When CsTi₃Te₃ (P6₃/m) is calculated with r2SCAN+rVV10, the calculated band gap is 0.00 eV.
When half-Heusler FeZrTe is calculated with HSEsol, the calculated band gap is 1.84 eV.
When PaNbO₅ (Pnma) (no spin) is calculated with r2SCAN, the calculated band gap is 2.86 eV.
We ran HSE06 on Th₂Ge₂NbN₇ (P-42₁m) and found that its calculated band gap is 3.60 eV.
We ran DD-RSH-CAM with spin-orbit coupling on Li₂MgSe₂ (R3m) and found that its calculated band gap is 3.85 eV.
When NaPd3Pb5 (P6/mmm) is calculated with r2SCAN, the calculated band gap is 0.00 eV.
We ran HSE06 on KAu (P6₃/mmc) and found that its calculated band gap is 0.00 eV.
We ran HSE06 on Se₅S (P2/c) and found that its calculated band gap is 1.85 eV.